DFT results

hexagonal Y₃CoAl₃Sn₂(101̄0) slab [P6̄2m], t_film = 6.2 Å by r2SCAN+rVV10 => work function 3.77 eV
WMnFeAl [F-43m], (110) surface, 6.2 Å film by PBEsol => mean distance to the nearest neighbour 2.458 Å, distance between the film's outermost nuclei 4.518 Å, shortest distance between two atoms 2.401 Å
cubic AmP(001) slab [Fm3̄m], t_film = 11.3 Å by PBEsol+D4 => calculated band gap 0.00 eV
tetragonal HfWO₄(100) slab [P4/nmm], t_film = 7.1 Å by vdW-DF-cx (remark: doubtful: the cells may differ in a second way, such as a distortion that only some of them made, so their differences needn't come from the stated change) => density of states within about 0.2 eV of the Fermi level 0.292 states/eV per atom
Y2CoAg [P4/mmm] by PBEsol => energy of formation -0.23 eV/atom
Ba2IrO4 [I4/mmm], (100) surface, 6.0 Å film by HSE03 => work function 3.52 eV
tetragonal Nb₄Ir₅Zn(110) slab [P4/mmm], t_film = 8.1 Å by HSE06 => density of states within about 0.2 eV of the Fermi level 0.688 states/eV per atom
WMo₂Se₄Te₂, S-on-Se substitution (site 2 of 4) in a sheet, 1 out of 12 by optB86b-vdW (remark: doubtful) => ionization energy 5.57 eV
tetragonal VGeO₄(110) slab [I4₁md], t_film = 4.4 Å by mBEEF => net moment 0.17 μB/atom
tetragonal SrMgPd₂Ga [I4̄m2] by HISS+SOC => density of states within about 0.2 eV of the Fermi level 0.382 states/eV per atom
cubic ZrC, Ag-on-Zr substitution, 1 out of 16 by r2SCAN => lattice constant a 4.712 Å, mean distance from the doped site to its 6 nearest neighbours 2.442 Å, change in volume per atom 0.006 %
WMo [P4/nmm], neutral H interstitial, 32-atom cell by N12 => density of states within about 0.4 eV of the Fermi level 0.605 states/eV per atom